We ran rVV10 on Ti2Sn3S4Se6 (P3m1) and found that its lowest optical phonon frequency at Γ (imaginary shown as negative) is -82.78 cm-1.
We ran PET-OMat-S (machine-learned potential) on tetragonal NbNi (#123) and found that its lowest optical phonon frequency at Γ (imaginary shown as negative) is 177.9 cm-1.
We ran PET-OMAD-S (machine-learned potential) on monoclinic In2BiSbSe4 (#10) (under biaxial strain of -1.6% in the (001) plane) and found that its lowest optical phonon frequency at Γ (imaginary shown as negative) is 42.37 cm-1.
When orthorhombic Cd2Zn2STe3 (#25) is calculated with Stillinger-Weber (force field), the lowest optical phonon frequency at Γ (imaginary shown as negative) is 52.65 cm-1.
When fct FePt (at the lattice parameters of RuPt) is calculated with DFT-PBEsol, the lowest optical phonon frequency at Γ (imaginary shown as negative) is 140.7 cm-1.
When trigonal Nb2C (#164) (uniaxial [0001] strain of -3.6%) is calculated with hybrid DFT (HSE06), the lowest optical phonon frequency at Γ (imaginary shown as negative) is 169.7 cm-1.
We ran DFT (r2SCAN) on rhombohedral InGa4P5 (#160) and found that its lowest optical phonon frequency at Γ (imaginary shown as negative) is 49.94 cm-1, its orientation-averaged phonon thermal conductivity at 300 K is 42.39 W/m-K, its κ_lat ⊥ c at 300 K is 49.17 W/m-K and its direction-averaged lattice contribution to the thermal conductivity at 300 K with every element isotopically pure is 44.62 W/m-K.
When hexagonal Ca3ZnAl3Sn2 (#189) is calculated with DFT-PBEsol, the lowest optical phonon frequency at Γ (imaginary shown as negative) is 88.27 cm-1, the ab-plane electron-phonon resistivity at 300 K is 40.08 μΩ·cm, the phonon contribution to the c-axis resistivity at 300 K is 40.28 μΩ·cm, the EPC constant λ is 0.491 and the mean free path of electrons at 300 K is 6.084 nm.
We ran DFT (LDA) on wurtzite InN (uniaxial [11-20] strain of -2.4%) and found that its lowest optical phonon frequency at Γ (imaginary shown as negative) is 81.11 cm-1.
When orthorhombic RbCsO6 (#65) is calculated with MACE-MPA-0 (machine-learned potential) (remark: doubtful: it relaxed to a cell whose proportions differ from the given one's by over 8%), the lowest optical phonon frequency at Γ (imaginary shown as negative) is -62.04 cm-1.
We ran DFT-PBEsol on tetragonal Cd4S3Te (#115) and found that its lowest optical phonon frequency at Γ (imaginary shown as negative) is 32.47 cm-1, its orientation-averaged phonon thermal conductivity at 300 K is 4.481 W/m-K, its κ_lat ⊥ c at 300 K is 5.149 W/m-K and its direction-averaged lattice contribution to the thermal conductivity at 300 K with every element isotopically pure is 4.575 W/m-K.
When tetragonal KLiMgS2 (#119) is calculated with DFT-PBEsol, the lowest optical phonon frequency at Γ (imaginary shown as negative) is 63.05 cm-1, the mean electronic dielectric constant ε∞ is 3.836, the directionally averaged long-wavelength refractive index is 1.958 and the double refraction (ne − no) is -0.079.
When monoclinic Sn3S2BrCl (#8) (at the lattice parameters of Pb3S2BrCl) is calculated with DFT (r2SCAN), the lowest optical phonon frequency at Γ (imaginary shown as negative) is 28.16 cm-1.
When rhombohedral TiNBr (#166) (uniaxial [11-20] strain of -1%) is calculated with optB88-vdW, the lowest optical phonon frequency at Γ (imaginary shown as negative) is 80.73 cm-1.
We ran PET-OMat-S (machine-learned potential) on Nb3W2 (I4/mmm) and found that its lowest optical phonon frequency at Γ (imaginary shown as negative) is 82.58 cm-1.
We ran PET-OMAD-S (machine-learned potential) on rhombohedral Ga3Al2P2Sb3 (#160) (under biaxial strain of +1% in the (0001) plane) and found that its lowest optical phonon frequency at Γ (imaginary shown as negative) is 34.18 cm-1.
We ran DFT-PBEsol on cubic In6Al2O (#225) and found that its lowest optical phonon frequency at Γ (imaginary shown as negative) is -40.92 cm-1.
We ran PET-OMat-S (machine-learned potential) on tetragonal NbTi2InB (#123) and found that its lowest optical phonon frequency at Γ (imaginary shown as negative) is 116.2 cm-1.
We ran DFT-PBEsol on monoclinic Sc6SbAs3Se2 (#5) and found that its lowest optical phonon frequency at Γ (imaginary shown as negative) is 91.67 cm-1.
We ran DFT (r2SCAN) on Tl2Ga3P3S3 (Pm) (on the lattice of Tl2In3P3S3) and found that its lowest optical phonon frequency at Γ (imaginary shown as negative) is 31.12 cm-1.
We ran DFT (r2SCAN) on Pt2Mo-type VNi2 (Immm) (+3% uniaxial strain along [001], other dimensions held) and found that its lowest optical phonon frequency at Γ (imaginary shown as negative) is 184.9 cm-1.
When orthorhombic HfTi2NbN4 (#25) is calculated with PET-OMat-S (machine-learned potential), the lowest optical phonon frequency at Γ (imaginary shown as negative) is 156.1 cm-1.
We ran hybrid DFT (HSE06) on cubic LiCaIrH6 (#216) and found that its lowest optical phonon frequency at Γ (imaginary shown as negative) is 144.1 cm-1.
When tetragonal Mg4ZnSe5 (#119) is calculated with WC, the lowest optical phonon frequency at Γ (imaginary shown as negative) is 47.59 cm-1.
We ran PET-OMAD-S (machine-learned potential) on Ta8Al (I4/mmm) and found that its lowest optical phonon frequency at Γ (imaginary shown as negative) is 56.47 cm-1.
When CdHgTe2 (I-42d) is calculated with DFT (r2SCAN), the lowest optical phonon frequency at Γ (imaginary shown as negative) is 21.45 cm-1 and the κL,c(300 K) is 1.108 W/m-K.
We ran SevenNet-0 (machine-learned potential) on tetragonal CuInSiTe4 (#82) and found that its lowest optical phonon frequency at Γ (imaginary shown as negative) is 43.11 cm-1.
When trigonal Sc6Sn2C (#164) is calculated with MACE-MPA-0 (machine-learned potential), the lowest optical phonon frequency at Γ (imaginary shown as negative) is 92.73 cm-1.
We ran hybrid DFT (HSE06) on L12 VPd3 (remark: doubtful) and found that its lowest optical phonon frequency at Γ (imaginary shown as negative) is 122.9 cm-1.
When cubic LuNbAl4 (#216) is calculated with DFT (r2SCAN), the lowest optical phonon frequency at Γ (imaginary shown as negative) is 134.2 cm-1.
When tetragonal Sc3RuCu2 (#123) is calculated with DFT-PBEsol, the lowest optical phonon frequency at Γ (imaginary shown as negative) is 98.48 cm-1, the ab-plane electron-phonon resistivity at 300 K is 15.88 μΩ·cm, the phonon contribution to the c-axis resistivity at 300 K is 12.00 μΩ·cm, the EPC constant λ is 0.302 and the mean free path of electrons at 300 K is 7.481 nm.
When rhombohedral WMoO6 (#160) (uniaxial [0001] strain of +1%) is calculated with DFT (r2SCAN), the lowest optical phonon frequency at Γ (imaginary shown as negative) is -51.80 cm-1.